Computed values

Formula & Space group & Theory & Surface formation energy [J/m2] \\
\hline
orthorhombic BeMn2B2(061) surface & #65 & r2SCAN & 2.41 \\